Computed values

r2SCAN+rVV10 predicts that tris(tert-butoxy)(hydroxy)silane adsorbed on a full inhibitor layer of aniline (bound by aniline → C6H6N* + ½ H2; 2.7 per nm²), less one molecule per cell, on clean W(110) (A = 1.48 nm² per cell) has a d(O_mol···H_inh), shortest of 2.23 angstrom, a Si height of the precursor above the pristine layer's top heavy atom of 1.8 angstrom and a sum of the Bader net atomic charges over the adsorbed molecule of -0.11 e. r2SCAN+rVV10 predicts that tricarbonyl(trimethylenemethane)ruthenium adsorbed on a full inhibitor layer of (dimethylamino)dimethyl(octyl)silane (bound by SiMe2(nOct)(NMe2) → SiC12H28N* + ½ H2; 1.9 per nm²) on clean Ru(0001) (A = 1.57 nm² per cell) (remark: it binds more strongly between the inhibitors) has a d(O_mol···H_inh), shortest of 2.47 angstrom, a Ru height of the precursor above the pristine layer's top heavy atom of -5.1 angstrom and a sum of the Bader net atomic charges over the adsorbed molecule of -0.10 e.